According to one-shot HSE06 on r2SCAN+rVV10 orbitals and geometries, a freestanding Hf0.5Zr0.5O2 membrane with (001) faces and 6 cation layers, derived from the polar oIII polymorph (Pca2_1) (polar c axis, alternate Hf and Zr layers, 1 × 2 in-plane cell, OH⁻/H⁺ passivation (2 of each, OH⁻ on the positive face, H⁺ on the negative face), 2 Sm-for-Hf substitution and 1 O vacancy per 53 Å² cell, dopants in the outermost cation plane at the positive face) (remark: the same calculation in r2SCAN+rVV10 missed its lab check; includes a lasting rearrangement of the host; the doped film is only metastable with the dopants in the middle; includes a rearrangement of a face with the dopants in the middle) has a segregation energy from the film's middle (negative if favorable) of -0.343 eV per Sm.